First-principles data

HSE06 run on GeSiHI in P3m1, #156 finished: calculated direct gap Eg^dir = 1.44 eV